Simulation summary

With LDA on r2SCAN+rVV10 geometries, we obtain for a free-standing (-111) film of 6 cation layers cut from monoclinic (P21/c) Hf0.5Zr0.5O2 (Hf and Zr in alternate planes, bare, doped with 1 Ce for Hf per 44 Å² cell, dopants in the middle layers) (remark: not checked against measurements) a solution energy per cerium atom from fluorite CeO2, releasing monoclinic HfO2 of 0.800 eV per Ce and a magnitude of the doping-induced change in the vacuum-level step of 0.08 eV.